DFT results

(111) facet of Y2O3 in the bixbyite structure, hydroxylated to 3.1 bridging OH per nm², surface Y atom (bonded to 5 O, and to O of the adsorbate; 1.5 Å below the adsorbate-free surface's top heavy atom; one of 3 alike) beside the adsorbed product of the step OH* + MeSO3H → O3SMe* + H2O, coverage 0.52 per nm² | HSE06 ΔSCF on r2SCAN+rVV10 geometries (remark: its lab check passed, but had no case like this; the product may have lower forms; less sure for a transition metal in a compound) | core-level Y 3d5/2 binding-energy shift (relative to the substrate's own line) 0.23 eV